First-principles data

Compound; Symmetry; Case; Method; Remark; ¹⁷O principal hyperfine coupling constant (smallest in magnitude) [MHz]; Principal component of A(¹⁷O) with the second-largest magnitude [MHz]; ¹⁷O principal hyperfine coupling constant (largest in magnitude) [MHz]; Core spin-polarisation contribution to A_iso(¹⁷O) [MHz]
monoclinic zirconium(IV) oxide; P21/c; Os_Zr, charge +2, spin 1, about C1 symmetry, nucleus: O with 1 Os at 2.01 Å and 3 Zr at 2.21 to 2.35 Å, 2.01 Å from the atom with the most spin; HSE06; -; -2.95; 4.74; -12.2; 3.66
β-gallium sesquioxide; C2/m; Li_Ga-Al_Ga associate, charge +1, spin 3/2, on the Ga site with 4 O at a mean 1.84 Å and the Ga site with 6 O at a mean 2.00 Å, about C1 symmetry, nucleus: O with 3 Ga at 1.85 to 2.00 Å, 4.98 Å from the atom with the most spin; HSE06; the ground state is unsure; -3.84; -3.93; -28.7; 6.98
monoclinic hafnium(IV) oxide; P21/c; Os_Hf, charge -3, spin 1/2, about C1 symmetry, nucleus: O with 3 Hf at 2.05 to 2.14 Å, 3.21 Å from the atom with the most spin; HSE06; this charge is never the stable one; -0.91; -0.95; -3.81; 0.51
corundum (aluminum(III) oxide); -; Zr_Al-Zn_Al associate, charge +1, spin 1/2, about C1 symmetry, nucleus: O with 3 Al at 1.86 to 2.02 Å, with the most spin; HSE06; -; 59.8; 60.0; -262; 90.5
alpha-quartz SiO2; P3221; C on Si's site next to S on O's site, charge +1, spin 1/2, about C1 symmetry, nucleus: O with 2 Si at 1.61 Å, 2.88 Å from the atom with the most spin; HSE06; -; -3.52; -3.54; -19.5; 4.06
hafnium zirconate; Pc; Y_Hf, polar orthorhombic phase, Hf and Zr in alternate (001) planes, charge 0, spin 1/2, about C1 symmetry, nucleus: O with 2 Hf at 2.06 to 2.12 Å and 1 Zr at 2.18 Å, 2.7 Å from the atom with the most spin; HSE06; "a lower, rearranged state exists; the defect's images may have set the spin's place"; 0.83; 1.04; -21.0; 6.10